CrIrO4 [#113]
functional: DFT-PBE
density ρ: 8.30 g/cm³
E_hull (compound itself excluded from the hull): -4 meV atom⁻¹
energy of cohesion: 5.34 eV per atom
DOS at the Fermi level: 0.27 per eV per atom

Co3Se4V [#215]
functional: DFT-r2SCAN
largest atomic magnetic moment: 2.30 Bohr magnetons
magnetization: 0.40 T
unsigned degree of spin polarisation at E_F: 100 %
min(E_non-FM) − E_FM: -94 meV per magnetic atom

Li2Ca(CO3)2 [R-3]
functional: the RPA on the volume (on PBEsol's orbitals)
equilibrium volume V_0 within the random phase approximation (RPA): 10.80 Å3/atom

Sr2CoSbO6 [R-3], no spin
functional: DFT-PBE
density ρ: 6.13 g/cm³
energy of cohesion: 4.86 eV per atom

MnFeCo [P4/nmm]
functional: DFT-r2SCAN
calculated electronic band gap: 0.00 eV

IrNa3O6Sr2 [#12]
functional: DFT-r2SCAN
volume per atom: 14.0 Å3/atom

Al3AsP2 [#36]
functional: DFT-r2SCAN
clamped-ion permittivity ε_∞ computed with the r2SCAN functional: 7.68

Fe3O12PdSm4 [#14]
functional: a study of an altermagnet's splitting in HSE06 (with r2SCAN's k-mesh correction)
remark: from a coarse k-mesh
HSE06 mean altermagnetic band splitting: 0.179 eV